DFT results

TiO<sub>2</sub>(B) (space group C2/m) by DFT-PBE -> minimum interatomic distance 1.777 Å
SnSi2Ge3 (space group P3m1), (11-20) surface, 8.1 Å film, hydrogen-capped by DFT (LDA) (remark: doubtful: it includes the strain energy of another functional's geometry) -> excess energy per unit surface area vs. the bulk and free H<sub>2</sub> molecules 0.056 J m⁻²
Co3Ag (space group I4/mmm), (100) surface, 3.7 Å film by PW91 -> density of states N(E) averaged over approximately E<sub>F</sub> ± 0.2 eV 1.092 states/eV per atom, spin polarisation near the Fermi level -67.09 %, largest local magnetic moment (spin contribution) 1.838 μ_B
(1 0 0)-oriented Rh2 Sn1 V1 surface (space group I4/mmm), 4.0 Å film by DFT-PBEsol -> average nearest-neighbor distance 2.580 Å, distance between the top and bottom atomic planes of the slab 3.070 Å, minimum interatomic distance 2.514 Å
Mo1 Se2 Te2 W1 (space group Cm), free-standing 2D crystal, 1 layer by vdW-DF-C09 -> theoretical smallest valence-to-conduction band gap at the same k-point 1.312 eV
ordered MoS<sub>1.5</sub>Se<sub>0.5</sub> (space group Pmn2<sub>1</sub>), neutral point defect V<sub>Mo</sub> (next to 3 S and 3 Se), 24-atom cell by PBE+D3(BJ) -> mean outward displacement of first-shell atoms from the defect site -0.058 Å, max. displacement of host atoms 0.436 Å
ordered Hf<sub>0.5</sub>Ti<sub>0.5</sub>N (space group P4/mmm), neutral point defect V<sub>Hf</sub>, 32-atom cell by DFT-PBEsol -> density of states N(E) averaged over approximately E<sub>F</sub> ± 0.4 eV 0.368 states/eV per atom
Ge2 P2 Te1 (space group P-3m1) by optB88-vdW -> theoretical bandgap 0.00 eV
ordered Sn<sub>0.25</sub>Si<sub>0.25</sub>Ge<sub>0.5</sub> (space group R3m), point defect Ga<sub>Sn</sub>, 1 in 7 by rev-vdW-DF2 -> substitutional energy -0.26 eV
(1 0 0)-oriented ordered Sn<sub>0.5</sub>Si<sub>0.5</sub>O<sub>2</sub> surface (space group P-42<sub>1</sub>m), 4.5 Å film by DFT-PBE -> ionization energy 7.77 eV
Bi3SbSe2Te4 (space group Cm), (010) surface, 6.4 Å film by DFT-PBEsol -> theoretical bandgap 0.34 eV
monoclinic Cr3Se4 (space group C2/m) by PET-OMat-S (machine-learned potential) -> atomic volume 20.1 A^3/atom
Cl4 Zr1 (space group P2/c) by DFT-HSE06 -> theoretical bandgap 4.85 eV
CuPt-ordered GaAlAs2 (space group R3m), (11-20) surface, 4.1 Å film by PET-OMat-S (machine-learned potential) -> surface energy 0.51 J m⁻²
F6 Ge1 K1 Rb1 (space group P3m1) by PET-MAD-S 1.6 (machine-learned potential) -> bulk modulus B 32 GPa
MnFeCo (space group P3m1) by DFT-PBEsol -> unit cell dimension a 2.420 Å, unit-cell parameter c 5.945 Å, density ρ 9.345 g/cm^3, average nearest-neighbor distance 2.399 Å, average nearest-neighbor distance around Co (CN = 12) 2.431 Å